| Formula | Space group | Case | Functional | Remark | Result |
|---|---|---|---|---|---|
| ordered Hf$_{0.5}$Zr$_{0.5}$O$_2$ | No. 7 | strontium replacing hafnium next to carbon replacing oxygen, polar orthorhombic phase, Hf and Zr in alternate (001) planes, charge 0, on the O site with 2 Zr at 2.04 to 2.16 Å and 1 Hf at 2.13 Å, atom: Sr with 7 O at 2.26 to 2.87 Å, part of the defect | PBEsol ΔSCF on r²SCAN geometries | such values missed their lab check, which had only other elements | core-level Sr 3d binding-energy shift (relative to Sr on Hf's site at charge -2) 0.64 eV |
| rhombohedral LaAlO$_3$ | No. 167 | strontium replacing lanthanum next to strontium replacing lanthanum, charge 0, atom: Sr with 12 O at 2.37 to 3.07 Å, part of the defect | r²SCAN ΔSCF | such values missed their lab check, which had only other elements | core-level Sr 3d binding-energy shift (relative to Sr on La's site at charge -1) -0.14 eV; initial-state part of the Sr 3d shift (relative to Sr on La's site at charge -1) -0.16 eV; final-state (screening) part of the Sr 3d shift (relative to Sr on La's site at charge -1) 0.02 eV |